Computed values

PmNaBr$_{4}$ [No. 10] by r2SCAN+rVV10 shifted to the HSE06 gap -> refractive index at long wavelengths 1.83, electronic permittivity 3.34, refractive index at 589 nm 1.87, birefringence at long wavelengths 0.070, birefringence at 589 nm 0.080, Abbe number 27
Mg$_{13}$Sc$_{3}$ [No. 38] by r²SCAN -> unscreened plasma energy of free electrons 3.11 eV, least unscreened plasma energy over polarisations 2.48 eV, lowest plasmon 11.33 eV, plasmonic quality −ε1/ε2 at 633 nm 0.84, sunlight absorbed by an opaque piece 28 %, daylight through a 10 nm film 27 %
PaBaAs$_{2}$ [No. 166] by HSE -> calculated band gap 0.44 eV
Be$_{2}$SrK$_{2}$F$_{8}$ [No. 166] by r2SCAN + spin-orbit coupling -> r2SCAN gap with the coupling 8.35 eV
FrNbO3 [P-1] by r²SCAN -> volume 19.9 Å³/atom
TiMgSiO$_{5}$ [No. 1] by r²SCAN -> bulk over shear modulus 1.42, longitudinal sound speed 7.76 km/s, transverse sound speed 4.68 km/s, mean sound speed 5.17 km/s, Debye temperature 701 K, minimum lattice thermal conductivity 2.0 W/(m K)
KAc$_{2}$NpO$_{8}$ [No. 10] by r²SCAN -> nearest neighbours (O–O) 1.51 Å, nearest neighbours (Np–O) 2.03 Å, nearest neighbours (Ac–O) 2.49 Å, nearest neighbours (K–O) 2.83 Å
C12H12AlCl2N [No. 4] by r2SCAN+rVV10 -> elastic constant (C44) 6.5 GPa, elastic constant (C55) 6.2 GPa, elastic constant (C66) 10.0 GPa, elastic constant (C15) -0.2 GPa, elastic constant (C25) 0.2 GPa, elastic constant (C35) -2.6 GPa